- 4H-SiC (space group P6₃mc) in which B replaces 2.78% of the Si atoms (1.3×10²¹ cm⁻³), neutral impurity under periodic boundary conditions, hexagonal-layer site surrounded by 4 C, site-symmetry group 3m, cell held at the undoped r2SCAN lattice, without spin-orbit coupling: DFT (r2SCAN) (remark: not checked against measurements; another form is close in energy, and other methods may prefer it) number of mobile holes per impurity atom 1
- 2H-WS2 (P63/mmc) with V on 2% of the W sites (3.7×10²⁰ cm⁻³), bulk layered crystal, periodic array of neutral dopants, at the undoped r2SCAN+rVV10 lattice, no spin-orbit coupling: LAK on r2SCAN+rVV10 geometries (remark: not checked against measurements) number of mobile holes per impurity atom 1
- Ge-doped InAs (F-43m, 6.25% of As sites substituted, 1.1×10²¹ cm⁻³), periodically arranged neutral impurities, cell dimensions from r2SCAN+rVV10 for the undoped crystal, no spin-orbit interaction: DFT (r2SCAN) (remark: not checked against measurements) number of mobile holes per impurity atom 1
- F-43m 3C-SiC with Al impurities filling 3.7% of the Si sites (N_Al = 1.8×10²¹ cm⁻³), periodically repeated neutral dopants, lattice constants fixed at the undoped r2SCAN values, no SOC: TASK on r2SCAN geometries (remark: not checked against measurements) number of mobile holes per impurity atom 1
- InP (F-43m) at a substitutional Mg doping level of 7.3×10²⁰ cm⁻³ (In-site dopant fraction x = 3.7%), periodically arranged neutral impurities, cell dimensions from r2SCAN+rVV10 for the undoped crystal, no spin-orbit interaction: TASK on r2SCAN geometries (remark: not checked against measurements) number of mobile holes per impurity atom 1
- crystalline silicon (Fd-3m) doped to 1.5×10²¹ cm⁻³ with substitutional indium (3.12 atomic percent), periodically repeated neutral dopants, lattice constants fixed at the undoped r2SCAN values, no SOC: HSE06 on r2SCAN geometries (remark: not checked against measurements) number of mobile holes per impurity atom 1, computed bandgap of the undoped material 1.142 eV
- 4H-SiC (space group P6₃mc) in which Al replaces 2.78% of the Si atoms (1.3×10²¹ cm⁻³), neutral impurity under periodic boundary conditions, hexagonal-layer site surrounded by 4 C, site-symmetry group 3m, cell held at the undoped r2SCAN lattice, without spin-orbit coupling: HSE06 on r2SCAN geometries (remark: not checked against measurements; another form is close in energy, and other methods may prefer it) number of mobile holes per impurity atom 1
- 3C-SiC (F-43m) with B on 3.12% of the Si sites (1.5×10²¹ cm⁻³), periodic array of neutral dopants, at the undoped r2SCAN lattice, no spin-orbit coupling: HSE06 on r2SCAN geometries (remark: not checked against measurements) number of mobile holes per impurity atom 1, computed bandgap of the undoped material 2.223 eV
- 2H-phase MoTe2 (P63/mmc) with 12.5% substitution of Ta for Mo (dopant density 1.6×10²¹ cm⁻³), bulk layered host at its undoped r2SCAN+rVV10 lattice constants, regularly spaced neutral dopants, without spin-orbit effects: LAK on r2SCAN+rVV10 geometries (remark: not checked against measurements) number of mobile holes per impurity atom 1
- indium-doped Si3Ge (P-4m2) containing 2.5×10²⁰ cm⁻³ of substitutional In_Si (0.694% of that sublattice), ordered alloy, periodic array of neutral dopants, site beside 2 Si and 2 Ge, at the undoped r2SCAN lattice, site symmetry mm2, no spin-orbit coupling: TASK on r2SCAN geometries (remark: not checked against measurements; another form is close in energy, and other methods may prefer it) number of mobile holes per impurity atom 1
- 2H-WS2 (P63/mmc) substitutionally doped with niobium to 5.7×10²⁰ cm⁻³ (3.12% of the tungsten sites), bulk layered host at its undoped r2SCAN+rVV10 lattice constants, regularly spaced neutral dopants, without spin-orbit effects: TASK on r2SCAN+rVV10 geometries (remark: not checked against measurements) number of mobile holes per impurity atom 1
- 2H-MoSe2 (P63/mmc) with As on 6.25% of the Se sites (2.0×10²¹ cm⁻³), bulk layered crystal, periodic array of neutral dopants, at the undoped r2SCAN+rVV10 lattice, no spin-orbit coupling: TASK on r2SCAN+rVV10 geometries (remark: not checked against measurements) number of mobile holes per impurity atom 1